Simulation summary

Task: estimate the DFT (r2SCAN) result for the (10-17) facet of NaNbN2 (R-3m) (terminated by half a layer of Na, with N beneath).
Answer: tensile surface stress τ averaged over in-plane directions -0.2 N/m

Task: estimate the DFT (r2SCAN) result for the (001) facet of Y5Co5Ga (Cmcm) (terminated by half a layer of Ga, with Co beneath).
Answer: tensile surface stress τ averaged over in-plane directions 1.5 N/m

Q: What does DFT (r2SCAN) give for the (110) facet of HfZrCuSi4 (Cmcm) (Hf-terminated, with Si beneath)?
A: The tensile surface stress τ averaged over in-plane directions is 0.9 N/m.

Q: What does DFT (r2SCAN) give for the (103) surface of Sc2O2Te (I4/mmm) (ending in O over Sc2Te)?
A: The tensile surface stress τ averaged over in-plane directions is 1.5 N/m.